Computed values

Zr5Sn3P [P63/mcm], Pb substituting for Sn, 1 in 12; LDA (remark: doubtful: it includes the strain energy of another functional's geometry); energy of substitution 0.7 eV
Cu4GaLa [F-43m], Ni_Cu center, site fraction 1/16; optPBE-vdW; energy of substitution 0.0 eV
Al2PSb [I-42d], Sn_Sb center, site fraction 1/16; r2SCAN; energy of substitution 1.7 eV
PbSnSTe [P-1], I substituting for Te (next to 4 Pb and 2 Sn), 1 in 8; PET-MAD-S 1.6 (machine-learned potential); energy of substitution -0.3 eV
beta-dichromium nitride, In_Cr center, site fraction 1/18; SCAN (remark: doubtful: it includes the strain energy of another functional's geometry); energy of substitution 2.7 eV
WFeCo2 [P4/mmm], Cu substituting for Fe, 1 in 8; r2SCAN; energy of substitution 0.3 eV
Al3Co4Ga [Pmmm], Ge_Al center (site 2 of 2), site fraction 1/12; LDA (remark: doubtful: it includes the strain energy of another functional's geometry); energy of substitution 1.0 eV
AuGeAs2 [I-42d], Ag substituting for Au, 1 in 8; MACE-MPA-0 (machine-learned potential); energy of substitution 0.2 eV